PBEsol run on MgTe3 (#113) (remark: without LO-TO splitting) finished: highest-frequency Γ mode without LO–TO splitting = 235 cm^-1
SevenNet-0+D3(BJ) (machine-learned potential) run on Pb2ZrSnO6 (#8) (remark: without LO-TO splitting) finished: highest-frequency Γ mode without LO–TO splitting = 758 cm^-1
MACE-MPA-0 (machine-learned potential) run on NbCrCSi (Pmm2) (remark: without LO-TO splitting) finished: highest-frequency Γ mode without LO–TO splitting = 359 cm^-1
SevenNet-l3i5+D3(BJ) (machine-learned potential) run on KBiO2 (#99) (remark: doubtful: it relaxed to a cell whose proportions differ from the given one's by over 8%; without LO-TO splitting) finished: highest-frequency Γ mode without LO–TO splitting = 327 cm^-1
PBE run on ZnHfP2 (#160), at a pressure of 1 GPa (remark: without LO-TO splitting) finished: highest-frequency Γ mode without LO–TO splitting = 366 cm^-1
PET-OMat-S (machine-learned potential) run on AgLiCl2 (R-3m) (remark: without LO-TO splitting) finished: highest-frequency Γ mode without LO–TO splitting = 253 cm^-1
MACE-MPA-0 (machine-learned potential) run on Bi2O2Se (#139), biaxially strained by -1.6% in the (001) plane (remark: without LO-TO splitting) finished: highest-frequency Γ mode without LO–TO splitting = 436 cm^-1
PET-MAD-S 1.6 (machine-learned potential) run on CsRbGe2Br6 (#6) (remark: without LO-TO splitting) finished: highest-frequency Γ mode without LO–TO splitting = 227 cm^-1